Calculated properties

According to r2SCAN meta-GGA, ScTiNb (space group P4/nmm) has a volume scaling exponent of the magnetic moment of 2.12 and a K of 86.7 GPa.

According to r2SCAN meta-GGA, BaPtAuIn (space group R3m) has an ω_p of 5.03 eV, an rms Fermi velocity ⟨v_F²⟩^(1/2) of 7.32 ×10⁵ m/s, a bulk resistivity × electron mean free path of 16.0 ×10⁻¹⁶ Ω m², a min. plasma freq. of 2.61 eV, a largest intraband plasma frequency of 5.87 eV and a ρ × λ (best axis) of 12.3 ×10⁻¹⁶ Ω m².

At the r2SCAN meta-GGA level, LaGdCu2O2S2 (space group P4mm) shows an effective mass of electrons of 0.52 mₑ.

At the r2SCAN meta-GGA level, NdIrSi (space group P213) shows an ω_p of 2.65 eV, an rms Fermi velocity ⟨v_F²⟩^(1/2) of 4.62 ×10⁵ m/s and a bulk resistivity × electron mean free path of 32.9 ×10⁻¹⁶ Ω m².

At the r2SCAN meta-GGA level, Ta3V3Ir2 (space group R32) (remark: metallic, and in good metals electrons carry most of the heat) shows a Pugh's ductility index (B/G) of 1.96, a longitudinal sound velocity of 5.41 km s⁻¹, a shear sound velocity of 2.98 km s⁻¹, a Debye velocity of 3.32 km s⁻¹, a Debye temp. of 398 K and a minimal lattice thermal conductivity (k_min) of 1.0 W/(m·K).

At the r2SCAN meta-GGA level, SrCaPdPt (space group Amm2) shows a number of electrons in occupied 4d states per Pd atom of 9.7, a centroid of the occupied Pd 4d PDOS (E_F = 0) of -2.30 eV, a number of electrons in occupied 5d states per Pt atom of 9.5 and a centroid of the occupied Pt 5d PDOS (E_F = 0) of -2.28 eV.

According to r2SCAN+rVV10, BaPd2Sb2 (space group P21/m) has a cell volume per atom of 24.2 Å³ per atom.

According to HSE06 hybrid DFT, Lu2Mo3O12 (space group Pbcn) has a computed band gap E_g of 5.49 eV.